Calculated properties

compound & space group & theory & result \\
\hline
monoclinic W2Cr4Al3C3 & C2/c & r²SCAN & average net Bader charge per W atom 0.37 e; average net Bader charge per Cr atom 0.59 e; average net Bader charge per Al atom 0.53 e; average net Bader charge per C atom -1.57 e \\
orthorhombic Zn2GeAs4 & Pnma & r²SCAN & compression modulus 59 GPa \\
Rb2LaNb2O7 & Cmcm & HSE & computed energy gap 0.00 eV \\
orthorhombic EuNpO3 & Pnma & r2SCAN+U & electric field gradient (EFG) V_zz at europium nuclei -14.5 ×10²¹ V/m²; asymmetry parameter of the electric field gradient at Eu 0.69; magnitude of the Eu quadrupole coupling constant 316 MHz; max. NQR freq. (Eu) 88.1 MHz \\
trigonal RbDyCdBr6 & P-31c & r2SCAN+rVV10 & hole effective mass m_h* in the (001) plane 4.9 m₀; m_h* along c 25 m₀ \\
monoclinic Ti2Ni3Pt4 & C2/m & r²SCAN & volume magnetization μ_0M 0.12 T; spin polarization of the density of states at the Fermi level -7 % \\
tetragonal Ca2SiO3Cl2 & I4/m & r2SCAN + SOC & r2SCAN-calculated gap including spin-orbit effects 5.94 eV \\
monoclinic Ta2FeRuAs2 & Pm & HSE & computed energy gap 1.34 eV \\